{"formula": "tetragonal WFe₂Zn", "sg": "P4/mmm", "xc": "PBEsol", "remark": "without LO-TO splitting", "top optical phonon [cm⁻¹]": 268}
{"formula": "cubic RhCoHgAl", "sg": "F-43m", "xc": "PBEsol", "remark": "without LO-TO splitting", "top optical phonon [cm⁻¹]": 245}
{"formula": "tetragonal ordered PbTe₀.₅S₀.₅", "sg": "P4/mmm", "xc": "r²SCAN", "remark": "without LO-TO splitting", "top optical phonon [cm⁻¹]": 86}
{"formula": "rhombohedral Ba₂LaSbO₆", "sg": "R-3", "case": "(0001) plane strained biaxially by -0.5%", "xc": "PBEsol", "remark": "without LO-TO splitting", "top optical phonon [cm⁻¹]": 714}